{"compound": "reaction SiH* → H* + Si* on Si-terminated Mo3Si(110) precovered with 8.9 C per nm²", "system": "A = 1.35 nm²", "method": "rev-vdW-DF2", "remark": "the barrier may be far too high, as the path may not begin at the reactant's lowest pose; the surface itself rearranges; the layer rearranges into a higher form than its reference, and a lower one may exist; may include a further rebuilding of the surface", "dTS(Si-H), breaking bond [angstrom]": 2.17, "absolute value of the transition-state imaginary frequency, frozen slab [1/cm]": 214, "net charge on the adsorbate at the saddle point (Bader partitioning) [e]": -0.20, "change in forward activation energy on including zero-point energy [eV]": -0.06}